PBE+D3(BJ) run on NaPF4 [Cmcm, No. 63], cell parameters taken from NaBF4 finished: hole mass (harmonic mean over directions) = 3.500 m_e
GGA-PBE run on Al2GaN3 [P3m1, No. 156], uniaxial [0001] strain of +3% (remark: doubtful) finished: hole mass (harmonic mean over directions) = 0.539 m_e
GGA-PBEsol run on ordered Ge0.5Si0.5O2 [I41md, No. 109], uniaxial [110] strain of -1% finished: hole mass (harmonic mean over directions) = 1.253 m_e, energy relative to the unstrained cell = 0.658 meV/atom, uniaxial stress, positive in tension = -2.142 GPa
rSCAN run on CdSeMoO6, nanosheet, biaxial in-plane strain ε = -3% (remark: doubtful) finished: hole mass (harmonic mean over directions) = 3.532 m_e
r²SCAN+D3(BJ) run on AlB5N6 [P-62m, No. 189], +3% uniaxial deformation along [1-100], cell otherwise fixed finished: hole mass (harmonic mean over directions) = 1.119 m_e, energy relative to the unstrained cell = 19.36 meV/atom, uniaxial stress, positive in tension = 21.62 GPa
GGA-PBEsol run on ordered Mg0.25Cd0.25Zn0.5S [P3m1, No. 156], uniaxial [0001] strain of -1% (remark: doubtful: the cell isn't fully relaxed) finished: hole mass (harmonic mean over directions) = 0.475 m_e, energy relative to the unstrained cell = 0.590 meV/atom, uniaxial stress, positive in tension = -0.921 GPa
LDA run on HfTiO4 [P-4m2], at 6 GPa (remark: doubtful) finished: hole mass (harmonic mean over directions) = 1.436 m_e
GGA-PBEsol run on Na2TaNbO6 [P4/m] (remark: doubtful) finished: hole mass (harmonic mean over directions) = 1.646 m_e
r²SCAN+D3(BJ)-ATM run on β-indium(II) selenide finished: hole mass (harmonic mean over directions) = 0.236 m_e; vs measured: InSe (hexagonal): hole mass 0.5 m_e (in the basal plane)
GGA-PBE run on Sn2BiLiO6 [R3, No. 146], at 2 GPa finished: hole mass (harmonic mean over directions) = 1.619 m_e
GGA-PBE run on Al2Ga4P3As3 [Pm, No. 6] finished: hole mass (harmonic mean over directions) = 0.183 m_e
LDA run on silicon dioxide [Cc, No. 9] (remark: doubtful) finished: hole mass (harmonic mean over directions) = 2.421 m_e
GGA-PBE run on Sr2InNbO6 [Fm-3m] (remark: doubtful) finished: hole mass (harmonic mean over directions) = 1.305 m_e
GGA-PBE run on monoclinic soda ash (remark: doubtful) finished: hole mass (harmonic mean over directions) = 3.131 m_e
GGA-PBEsol run on GeSi2O6 [C222, No. 21], +3% uniaxial deformation along [001], cell otherwise fixed (remark: doubtful) finished: hole mass (harmonic mean over directions) = 2.761 m_e, energy relative to the unstrained cell = 6.276 meV/atom
GGA-PBEsol run on Y5GaN6 [P-6m2, No. 187] finished: hole mass (harmonic mean over directions) = 0.297 m_e
GGA-PBE run on Ti3Sr2BaO9 [P-3m1, No. 164], +2% equibiaxial strain in (0001) finished: hole mass (harmonic mean over directions) = 1.205 m_e, energy relative to the unstrained cell = 10.31 meV/atom, mean in-plane stress, positive in tension = 6.665 GPa
PBE+D3 run on ordered MgSe0.2Te0.8 [R3m, No. 160] finished: hole mass (harmonic mean over directions) = 0.504 m_e
GFN1-xTB (tight binding) run on WSSe [Cm], -1.6% biaxial strain in the (100) plane (remark: doubtful) finished: hole mass (harmonic mean over directions) = 1.088 m_e
GGA-PBE run on ordered Sc0.5Al0.5N [C2/m, No. 12], +0.8% equibiaxial strain in (010) finished: hole mass (harmonic mean over directions) = 0.422 m_e, energy relative to the unstrained cell = 1.745 meV/atom, mean in-plane stress, positive in tension = 3.715 GPa
TASK run on wurtzite gallium(III) phosphide, (0001) plane strained biaxially by -1.5%, remaining dimensions unchanged finished: hole mass (harmonic mean over directions) = 0.306 m_e; vs measured: unstrained GaP (F-43m): hole mass 0.67 m_e (300 K)
LDA run on ordered W0.5Mo0.5SeTe [P-6m2, No. 187], +0.75% equibiaxial strain in (0001) finished: hole mass (harmonic mean over directions) = 0.512 m_e
GGA-PBEsol run on ordered Hf0.5Zr0.5O2 [Pc, No. 7], +2% equibiaxial strain in (010) finished: hole mass (harmonic mean over directions) = 1.808 m_e, energy relative to the unstrained cell = 11.47 meV/atom, mean in-plane stress, positive in tension = 8.600 GPa
GFN1-xTB (tight binding) run on ordered W0.5Mo0.5S2, nanosheet, uniaxially strained in-plane by +0.75%, normal to a shortest lattice vector finished: hole mass (harmonic mean over directions) = 1.135 m_e, energy relative to the unstrained cell = 0.494 meV/atom, uniaxial stress, positive in tension = 0.684 N/m